Calculated properties

Si dangling bond (backed by two Si and one Ge) with added H near the interface of HfO2/SiO2 on Si0.5Ge0.5(001) strained to Si, interface 1 (upper (001) face of Si0.5Ge0.5 under SiO2), 0.6 Å into Si0.5Ge0.5 | HISS (remark: one site in one model; shallow levels aren't counted; a lower structure may be missing) | stable charge state across the Si0.5Ge0.5 band gap 0.00 e
O vacancy near the interface of SiO2 on a Si0.5Ge0.5(001) layer strained to the Si lattice, within a-SiO2, 2.1 Å beyond interface 2, first shell of 2 Si | TASK (remark: one site in one model; shallow levels aren't counted) | stable charge state across the Si0.5Ge0.5 band gap 0.00 e